First-principles data

Q: What does HSE06+BSE give for MgPbF6 [Fm-3m]?
A: The binding energy of the lowest direct exciton is 2.421 eV, the energy of the lowest bright exciton is 3.420 eV and the refractive index at 589 nm with excitons is 1.544.